First-principles data

At the r2SCAN+rVV10 level, the etch step (*Si)Ge(OH)3 + H2O(g) + H2O(g) → *SiH + Ge(OH)4(g) + H2O(g) (H2O breaking the last Ge-Si back bond, with a second H2O as the proton's relay; once the site has reacted with 2 H2O) on Si0.5Ge0.5(100)-(2×1):H (one H per dimer atom) (at the Ge that starts bonded to O at 1.78, O at 1.79, O at 1.80 and Si at 2.40 Å, whose 2.40 Å bond breaks, 1.22 nm² cell) (remark: not checked against measurements; may include the relief of strain in an etched pit; one random arrangement of the alloy) shows a net energy change from isolated reactants to isolated products of 0.06 eV, a reaction energy ΔEr (free reactants to adsorbed products, desorption excluded) of -0.95 eV and a ΔE_des for removal of both gas-phase products of 1.01 eV.
According to HSE06-D3(BJ)//r2SCAN+rVV10, the etch step (*N)2(*NH)SiF + CF4(g) → (*N)2SiF2 + *NH(CF3) (CF4 breaking the Si-N back bond (to *NH)) on β-Si3N4(0001) with 6.0 F and 6.0 NH per nm² (1.50 nm² cell) (remark: one edge is a state of the slab's back) has a calculated electronic gap of the starting thin slab model, counting surface states of 4.98 eV, an E_HOMO (slab, before reaction, vs. vacuum) of -6.93 eV, a position of the slab's lowest empty level prior to reaction, with the vacuum level set to zero of -1.95 eV and a calculated HOMO–LUMO gap of the thin slab with the reaction products adsorbed, including surface states of 4.99 eV.